Relaxed structures from a DFT study of S on Au's site at the intrinsic stacking fault on (111) in Au (Fm-3m)

They can include metastable forms, forms that only their symmetry keeps from distorting, and reference structures, such as a clean host or a free molecule. Many lattices were held, and may come from another functional. Learned potentials proposed many of the starting structures, and made any amorphous part.

A periodic cell with the fault and a point defect at one site (131 Au and 1 S atoms), relaxed in r2SCAN:
132
Lattice="8.7537 -5.054 0 0 10.108 0 0 0 26.2549" pbc="T T T"
Au 5.817 -3.351 2.34
Au 1.483 -0.81 2.311
Au 2.928 1.703 2.34
Au 8.75 1.703 2.339
Au 7.262 4.244 2.311
Au 8.749 -3.36 2.351
Au 4.389 -0.825 2.351
Au 7.296 -0.833 2.363
Au 5.838 1.701 2.357
Au 1.449 4.22 2.362
Au 4.357 4.229 2.352
Au 2.907 6.754 2.356
Au 8.75 3.393 4.59
Au 7.273 -4.179 4.723
Au 2.936 -1.677 4.728
Au 5.845 -1.677 4.744
Au 4.38 0.841 4.74
Au 1.471 0.875 4.723
Au 7.295 0.862 4.746
Au 2.902 3.375 4.744
Au 5.812 3.378 4.73
Au 1.451 5.915 4.745
Au 4.366 5.895 4.741
Au 8.75 -1.68 4.758
S 0.013 9.432 6.885
Au 7.327 -2.584 7.127
Au 4.439 -2.51 7.125
Au 2.925 0.002 7.131
Au 5.831 0.012 7.139
Au 8.75 -0.02 7.137
Au 1.424 2.471 7.127
Au 4.314 2.543 7.125
Au 2.919 5.061 7.139
Au 5.826 5.057 7.132
Au 7.185 2.461 7.185
Au 1.57 7.506 7.185
Au 4.367 -0.873 9.521
Au 7.298 -0.871 9.51
Au -0.001 1.641 9.488
Au 2.892 1.662 9.508
Au 1.454 4.183 9.51
Au 4.386 4.181 9.522
Au 0 6.706 9.539
Au 5.861 6.717 9.509
Au 5.81 1.65 9.557
Au 7.291 4.201 9.55
Au 2.945 6.703 9.559
Au 1.461 9.254 9.552
Au 5.841 -1.699 11.904
Au 1.45 0.834 11.912
Au 4.362 0.82 11.915
Au 7.289 0.82 11.92
Au 5.829 3.343 11.931
Au 0.001 3.37 11.917
Au 2.915 3.355 11.904
Au 1.467 5.874 11.92
Au 4.395 5.874 11.917
Au 7.307 5.887 11.912
Au 0.001 8.4 11.917
Au 2.927 8.398 11.931
Au 7.294 -0.856 14.32
Au 4.377 -0.849 14.318
Au 0.003 1.674 14.316
Au 2.92 1.675 14.311
Au 5.842 1.674 14.323
Au 1.465 4.198 14.32
Au 4.382 4.205 14.319
Au 7.301 4.201 14.318
Au 0.002 6.726 14.316
Au 2.917 6.728 14.323
Au 5.839 6.729 14.311
Au 1.458 9.255 14.318
Au 5.837 -1.692 16.703
Au 1.462 0.837 16.707
Au 4.378 0.838 16.704
Au 7.299 0.836 16.708
Au 0.003 3.362 16.705
Au 2.922 3.362 16.703
Au 5.84 3.366 16.709
Au 1.461 5.89 16.708
Au 4.381 5.892 16.705
Au 7.297 5.891 16.707
Au 0.003 8.418 16.711
Au 2.919 8.42 16.708
Au 4.379 -2.528 19.085
Au 7.296 -2.526 19.085
Au 0.002 0 19.087
Au 2.921 0.002 19.087
Au 5.838 -0.001 19.084
Au 1.461 2.528 19.085
Au 4.378 2.526 19.085
Au 7.296 2.525 19.087
Au 0.002 5.051 19.088
Au 2.919 5.053 19.084
Au 5.836 5.056 19.087
Au 1.462 7.579 19.087
Au 5.834 -3.363 21.465
Au 1.46 -0.838 21.461
Au 4.379 -0.838 21.464
Au 7.294 -0.841 21.467
Au 0 1.691 21.464
Au 2.92 1.691 21.465
Au 5.837 1.687 21.463
Au 1.46 4.213 21.467
Au 4.375 4.216 21.464
Au 7.294 4.216 21.461
Au 0 6.739 21.462
Au 2.918 6.741 21.463
Au 7.291 -4.202 23.838
Au 2.918 -1.676 23.837
Au 7.295 0.846 23.843
Au 1.459 0.852 23.838
Au 4.38 0.852 23.844
Au 5.832 3.378 23.837
Au 8.752 3.377 23.835
Au 1.456 5.9 23.843
Au 4.371 5.906 23.844
Au 5.835 -1.677 23.851
Au 8.752 -1.677 23.851
Au 2.916 3.377 23.851
Au 8.75 -5.039 26.207
Au 4.368 -2.512 26.225
Au 7.292 -2.515 26.227
Au 2.924 0.014 26.21
Au 5.839 0.013 26.229
Au 8.75 0.015 26.238
Au 1.455 2.539 26.227
Au 4.379 2.542 26.225
Au 7.289 2.536 26.21
Au 2.908 5.067 26.229
Au 5.823 5.067 26.21
Au 1.457 7.591 26.21

A periodic cell with the fault and a point defect at one site (131 Au and 1 S atoms), relaxed in r2SCAN:
132
Lattice="8.7537 -5.054 0 0 10.108 0 0 0 26.2549" pbc="T T T"
Au 5.828 -3.351 2.347
Au 8.744 -3.359 2.342
Au 4.421 -0.927 2.338
Au 5.857 1.703 2.334
Au 8.752 1.711 2.348
Au 4.357 4.172 2.35
Au 1.42 9.219 2.347
Au 7.327 -0.817 2.354
Au 1.481 4.161 2.352
Au 7.266 4.243 2.356
Au 2.905 6.697 2.362
S 3.013 1.157 2.655
Au 7.294 0.839 4.74
Au 0.009 3.368 4.733
Au 5.827 3.369 4.736
Au 1.45 5.882 4.739
Au 4.387 5.884 4.739
Au 7.297 5.892 4.742
Au 5.842 -1.7 4.757
Au 1.428 0.84 4.785
Au 4.404 0.837 4.818
Au 2.916 3.396 4.751
Au 8.749 3.353 4.756
Au 2.915 8.372 4.78
Au 7.304 -2.529 7.13
Au 0.003 -0.002 7.133
Au 5.83 0.001 7.135
Au 8.752 -0.002 7.127
Au 1.464 2.534 7.14
Au 4.369 2.541 7.147
Au 7.284 2.525 7.129
Au 2.917 5.064 7.147
Au 5.838 5.056 7.129
Au 1.448 7.572 7.142
Au 4.384 7.575 7.142
Au 2.91 -0.013 7.152
Au 5.837 -3.368 9.514
Au 8.752 -3.367 9.518
Au 4.376 -0.844 9.527
Au 7.288 -0.838 9.502
Au 2.916 1.685 9.526
Au 5.837 1.687 9.521
Au 8.75 1.684 9.514
Au 1.454 4.21 9.518
Au 4.38 4.212 9.52
Au 7.298 4.215 9.504
Au 2.917 6.741 9.518
Au 1.456 9.263 9.527
Au 7.294 -4.21 11.903
Au 5.837 -1.686 11.907
Au 8.748 -1.682 11.903
Au 1.457 0.843 11.913
Au 4.377 0.843 11.912
Au 7.294 0.843 11.904
Au 2.917 3.371 11.911
Au 5.839 3.372 11.905
Au 8.75 3.368 11.907
Au 1.457 5.895 11.902
Au 4.376 5.896 11.903
Au 2.916 8.421 11.913
Au 5.834 -3.369 14.312
Au 8.751 -3.368 14.311
Au 4.379 -0.844 14.312
Au 7.296 -0.841 14.31
Au 2.917 1.685 14.31
Au 5.838 1.686 14.311
Au 1.457 4.214 14.31
Au 4.377 4.214 14.31
Au 7.293 4.213 14.31
Au 0.002 6.739 14.312
Au 2.917 6.738 14.311
Au 1.456 9.264 14.312
Au 7.294 -4.21 16.702
Au 5.837 -1.684 16.701
Au 8.752 -1.683 16.7
Au 1.459 0.844 16.697
Au 4.375 0.844 16.696
Au 7.295 0.844 16.702
Au 2.917 3.371 16.698
Au 5.837 3.372 16.7
Au 8.752 3.37 16.701
Au 1.459 5.896 16.704
Au 4.376 5.896 16.703
Au 2.917 8.422 16.697
Au 4.377 -2.525 19.079
Au 7.295 -2.526 19.084
Au 0.001 0.003 19.077
Au 2.917 0 19.078
Au 5.834 0.003 19.074
Au 1.458 2.529 19.08
Au 4.377 2.529 19.079
Au 7.294 2.528 19.083
Au 0.002 5.054 19.084
Au 2.917 5.053 19.085
Au 5.833 5.054 19.083
Au 1.458 7.584 19.08
Au 8.752 -3.371 21.462
Au 4.378 -0.843 21.458
Au 7.29 -0.84 21.454
Au 2.918 1.684 21.455
Au 5.837 1.682 21.459
Au 1.46 4.212 21.466
Au 4.375 4.211 21.465
Au 7.298 4.215 21.455
Au 0.002 6.739 21.459
Au 2.917 6.739 21.459
Au 5.834 6.739 21.459
Au 1.457 9.265 21.46
Au 5.835 -1.685 23.841
Au 8.744 -1.684 23.831
Au 4.385 0.848 23.835
Au 7.304 0.841 23.841
Au 1.452 0.85 23.836
Au 2.916 3.36 23.846
Au 5.845 3.368 23.827
Au 1.46 5.887 23.846
Au 4.374 5.884 23.843
Au 7.287 5.895 23.843
Au 0.003 8.425 23.843
Au 2.918 8.415 23.826
Au 7.293 -2.528 26.218
Au 0.004 0.009 26.225
Au 2.918 0.007 26.179
Au 5.837 0.005 26.22
Au 1.472 2.515 26.243
Au 4.365 2.519 26.233
Au 7.3 2.528 26.212
Au 0.005 5.038 26.226
Au 2.915 5.028 26.236
Au 5.833 5.036 26.222
Au 1.467 7.572 26.213
Au 4.37 7.563 26.203

A periodic cell with the fault and a point defect at one site (131 Au and 1 S atoms), relaxed in r2SCAN:
132
Lattice="8.7537 -5.054 0 0 10.108 0 0 0 26.2549" pbc="T T T"
S 0.118 9.548 0.172
Au 5.845 -3.371 2.352
Au 8.75 -3.352 2.367
Au 7.286 -0.857 2.359
Au 1.468 -0.842 2.424
Au 4.369 -0.848 2.359
Au 8.75 1.638 2.399
Au 2.905 1.683 2.354
Au 5.827 1.669 2.381
Au 1.466 4.199 2.359
Au 4.382 4.205 2.363
Au 7.271 4.215 2.398
Au 2.925 6.724 2.383
Au 5.831 -1.687 4.744
Au 4.363 0.839 4.748
Au 2.918 3.371 4.746
Au 4.385 5.894 4.75
Au 7.298 -4.206 4.756
Au 8.751 -1.674 4.764
Au 7.282 0.832 4.762
Au 1.449 0.854 4.762
Au 5.835 3.366 4.754
Au 8.744 3.357 4.767
Au 1.463 5.89 4.761
Au 2.908 8.424 4.751
Au 4.369 -2.523 7.122
Au 7.288 -2.528 7.134
Au 2.916 0.002 7.136
Au 5.83 -0.001 7.133
Au 8.751 0.003 7.138
Au 1.46 2.527 7.136
Au 4.376 2.529 7.125
Au 7.291 2.525 7.144
Au 2.917 5.054 7.133
Au 5.833 5.056 7.135
Au 8.75 5.054 7.143
Au 1.456 7.58 7.144
Au 8.751 -3.367 9.517
Au 1.457 -0.841 9.519
Au 4.374 -0.842 9.512
Au 7.292 -0.843 9.51
Au 2.918 1.686 9.513
Au 5.831 1.684 9.514
Au 8.751 1.684 9.522
Au 1.457 4.212 9.511
Au 4.375 4.212 9.511
Au 7.292 4.213 9.519
Au 2.918 6.738 9.515
Au 5.831 6.74 9.51
Au 7.29 -4.209 11.905
Au 2.919 -1.683 11.906
Au 5.835 -1.683 11.903
Au 8.752 -1.683 11.905
Au 1.459 0.845 11.906
Au 4.376 0.844 11.905
Au 7.291 0.841 11.905
Au 2.915 3.371 11.903
Au 5.831 3.371 11.906
Au 8.752 3.37 11.908
Au 1.459 5.895 11.905
Au 4.375 5.898 11.904
Au 5.835 -3.366 14.307
Au 1.458 -0.84 14.304
Au 4.378 -0.84 14.309
Au 7.295 -0.84 14.311
Au -0.001 1.69 14.306
Au 2.918 1.689 14.307
Au 5.833 1.687 14.308
Au 8.753 1.685 14.305
Au 1.457 4.214 14.31
Au 4.375 4.214 14.311
Au 7.294 4.214 14.305
Au 2.92 6.74 14.308
Au 7.294 -4.207 16.697
Au 2.917 -1.68 16.693
Au 5.838 -1.682 16.702
Au 1.459 0.847 16.696
Au 4.377 0.846 16.7
Au 7.295 0.848 16.698
Au 0 3.372 16.704
Au 2.915 3.372 16.702
Au 5.837 3.374 16.696
Au 1.459 5.9 16.697
Au 4.378 5.9 16.701
Au 0 8.426 16.695
Au 4.374 -2.52 19.073
Au 7.297 -2.522 19.083
Au 0.001 0.005 19.072
Au 2.92 0.002 19.075
Au 5.839 0.006 19.078
Au 1.458 2.531 19.081
Au 4.381 2.534 19.075
Au 7.294 2.532 19.078
Au 0 5.061 19.081
Au 2.916 5.059 19.077
Au 5.835 5.057 19.079
Au 1.461 7.585 19.075
Au 5.827 -3.364 21.449
Au 2.929 1.688 21.445
Au 8.753 -3.373 21.463
Au 1.47 -0.831 21.451
Au 4.389 -0.839 21.457
Au 7.298 -0.845 21.466
Au 5.841 1.692 21.463
Au 1.457 4.204 21.46
Au 4.37 4.215 21.462
Au 7.288 4.226 21.454
Au 0.002 6.74 21.45
Au 2.918 6.742 21.459
Au 2.925 -1.68 23.835
Au 5.844 -1.695 23.845
Au 1.452 0.844 23.845
Au 4.384 0.844 23.83
Au 7.305 0.841 23.836
Au 2.916 3.355 23.84
Au 5.84 3.38 23.845
Au 1.454 5.882 23.822
Au 4.376 5.896 23.838
Au 0.002 8.438 23.795
Au 7.305 -4.215 23.857
Au 8.752 -1.704 23.856
Au 7.321 -2.58 26.228
Au 4.418 -2.502 26.226
Au 2.94 0.018 26.209
Au 5.832 0.029 26.225
Au 8.738 -0.041 26.237
Au 1.438 2.487 26.226
Au 7.247 2.481 26.236
Au 4.346 2.559 26.229
Au 2.914 5.066 26.224
Au 5.83 5.064 26.221
Au 1.523 7.479 26.222
